Simulation summary

compound; space group; case; method; remark; principal ²⁹Si hyperfine value (smallest in size) [MHz]; principal ²⁹Si hyperfine value (middle in size) [MHz]; principal ²⁹Si hyperfine value (largest in size) [MHz]
diamond cubic Si; Fd-3m; Nb on Si's site, charge 0, spin 1/2, about D2d symmetry, nucleus: Si with 4 Si at 2.35 to 2.36 Å, 7.7 Å from the atom with the most spin, mean of 8 alike; HSE06; the isotropic part lacks core polarization; -0.84; -1.01; -1.08
4H-SiC; P6_3mc; N_C–V_Si, 4H polytype, charge -2, spin 1/2, on the hexagonal site of C and the quasi-cubic site of Si, about C1 symmetry, nucleus: Si with 4 C at 1.83 to 1.90 Å, 1.83 Å from the atom with the most spin, the lower in isotropic coupling's size of 2 such; HSE06; the isotropic part lacks core polarization; 30.7; 31.4; 33.8
alpha-quartz SiO2; P3_221; Al_Si–F_i, charge -1, spin 1/2, about C1 symmetry, nucleus: Si with 4 O at 1.59 to 1.62 Å, 3.14 Å from the atom with the most spin; HSE06; the isotropic part lacks core polarization; -0.48; 0.94; 0.99
β-Si3N4; -; O_i defect, charge -1, spin 1/2, about Cs symmetry, nucleus: Si with 1 O at 1.76 Å and 4 N at 1.77 to 1.92 Å, 1.76 Å from the atom with the most spin; HSE06; "this charge is never the stable one; the isotropic part lacks core polarization"; 27.5; 29.0; 29.1